DFT results

compound & space group & system & method & result \\
\hline
Mg$_{3}$Se$_{4}$Zn & P-43m & neutral $\mathrm{Vac_{Zn}}$ defect & r²SCAN & change in net magnetic moment per vacancy 2 μ_B \\
Cl$_{2}$Cs$_{2}$I$_{4}$Tc & I4/mmm & - & r2SCAN+rVV10 & formation energy from the elements -1.24 eV/atom \\
TlTiSbO6 & P312 & - & r²SCAN & total magnetic moment per atom 0.00 Bohr magnetons per atom \\
BGa$_{7}$N$_{8}$ & Cm & (023) slab & r²SCAN & E$_{surf}$ 1.70 J/m2 \\
GdNbO4 & C2/c & neutral Nb vacancy, Nb-rich & r²SCAN & formation enthalpy 13.77 eV \\
Fe2Ni3 & C2/m & (11-2) surface & PET-MAD & ΔE$_{ads}$ of undissociated H$_{2}$ (relaxed and computed with an ML potential) -0.96 eV \\
La$_{4}$O$_{12}$Ti$_{3}$ & R-3 & - & the study of doping limits (r2SCAN, against HSE06's band edges) & n-type pinning energy below the CBM 0.24 eV \\
Sc$_{4}$YZr & Amm2 & - & GGA-PBEsol & cell volume per atom 24.5 Å³ per atom \\
Pb2WO5 & C2/m & (20-1) surface, against: InP & r2SCAN+U & IE (semilocal DFT) 6.51 eV; semi-local DFT electron affinity (EA) 3.14 eV \\
In36RuTe17Se18 & Cm & - & r2SCAN+rVV10 & density 5.68 g/cc; energy relative to competing phases 65 meV atom⁻¹; cohesive energy 3.16 eV/atom; Fermi-level density of states 0.00 per eV per atom \\
GeS$_{4}$Si & I-4 & - & HISS & theoretical bandgap energy E$_{g}$ from HISS 4.10 eV; theoretical excess of the smallest direct bandgap over the fundamental bandgap at the HISS level 0.24 eV \\
Co$_{4}$Ni$_{5}$ & I4/mmm & - & r²SCAN & formation energy from the elements 0.00 eV/atom \\
K$_{2}$Te$_{3}$ & Pnma & - & r2SCAN+rVV10 & shear modulus of elasticity 10 GPa; Young's modulus of elasticity 25 GPa \\
F$_{6}$GaTa & Fm-3m & temperature: 300 & self-consistent phonons (a learned potential corrected by r2SCAN, on DFT's structure as the potential relaxed it when warm) & SCPH lowest static phonon frequency of the superlattice at 300 K with an interatomic potential corrected to the r2SCAN level -17 cm^-1; lowest static phonon frequency among unit-cell-doubling modes at 300 K from SCPH using an r²SCAN-corrected interatomic potential -15 cm^-1; static ω(Γ) of the lowest optical branch at T = 300 K (SCPH, ML potential corrected to r2SCAN) -10 cm^-1; degree of anharmonicity at 300 K with zero-point vibrations included (SCPH, ML potential corrected to r2SCAN) 0.44; SCPH volume V at T = 300 K with an interatomic potential corrected to the r2SCAN level 23.02 Å³ per atom; lattice anharmonicity σ at 300 K (SCPH with an r²SCAN-corrected force field, zero-point effects omitted) 0.48 \\
C$_{2}$Li$_{2}$O$_{4}$ & P2$_{1}$/c & - & HSE & theoretical energy band gap 5.34 eV \\
MnNdO$_{3}$ & Pnma & - & HSE & formation energy from the elements -2.77 eV/atom \\
AgCu2PS4 & Pmn21 & - & r²SCAN & ε$_{elec}$ from r2SCAN 7.81 \\
Mn$_{3}$Zn$_{11}$ & Cmmm & - & r²SCAN & shear modulus of elasticity 52 GPa; Young's modulus of elasticity 131 GPa \\
BaSm$_{2}$Te$_{4}$ & Pnma & - & the study of doping limits (r2SCAN, against HSE06's band edges) & n-type pinning energy below the CBM -0.62 eV; p-type pinning level E$_{pin}$ − E$_{VBM}$ -0.42 eV \\
Ge$_{4}$Se$_{3}$Te & R3m & (11-20) slab & r2SCAN+rVV10 & E$_{surf}$ 0.41 J/m2 \\
CsCl-type MnRh & - & compare: elements & LDA & theoretical LDA band gap 0.00 eV \\
Ag4HgGe2S7 & Cc & neutral Ag vacancy, Ag-rich & r²SCAN & formation enthalpy 0.90 eV \\
AgAlIn$_{4}$Se$_{8}$ & P-42m & - & r2SCAN+rVV10 & cell volume per atom 27.7 Å³ per atom \\
Ni2Ga2Ge & P-3m1 & - & r²SCAN & B$_{0}$ 132 GPa \\